formula & case & theory & remark & result \\
\hline
uncovered (0001) face of ruthenium & surface Ru atom (bonded to 9 Ru, and to Cl of the adsorbate; level with the adsorbate-free surface's top heavy atom; one of 2 alike) beside intact adsorbed HfCl4, coverage 0.99 per nm² & PBEsol ΔSCF on r2SCAN+rVV10 geometries & its lab check passed, but had no case like this & Ru 3d5/2 XPS peak position on a Fermi-referenced binding-energy scale calibrated with one measured line 279.81 eV; XPS chemical shift of Ru 3d5/2 from the substrate component -0.18 eV \\
pristine RuAl(110) & surface Ru atom (bonded to 6 Al and 4 Ru, and to 2 C of the adsorbate; 0.2 Å above the adsorbate-free surface's top heavy atom; one of 2 alike) beside reacted Mo(CO)6 (split into C5MoO5 (on Al and Ru) and CO (on Al and Ru)), coverage 1.00 per nm² & PBEsol ΔSCF on r2SCAN+rVV10 geometries & its lab check passed, but had no case like this; its calibration, in a metal, may not carry over; other products may be lower & Ru 3d5/2 XPS peak position on a Fermi-referenced binding-energy scale calibrated with one measured line 279.11 eV \\